Computed values

compound  symmetry  method  N(EF) [per eV per atom]
hexagonal HfCo6Ge6  P6/mmm  r²SCAN  0.50
rhombohedral ScWC2  R-3m  r²SCAN  0.40